Simulation summary

Within SevenNet-0 (machine-learned potential), Li$_2$NbBiO$_6$ in R32, #155 (2:2 superlattice) is found to have a formation energy of -1.8 eV atom⁻¹.
Within PBE, ordered TaSi$_{0.5}$Ge$_{0.5}$ in Pmm2, #25 is found to have a density ρ of 11.56 g/cc, a mean nearest-neighbour (NN) spacing of 2.694 Å, a unit-cell edge length a of 2.963 Å, a lattice constant b of 4.069 Å, a lattice parameter c of 5.511 Å and a Ta–neighbour distance averaged over the 6 closest atoms of 2.701 Å.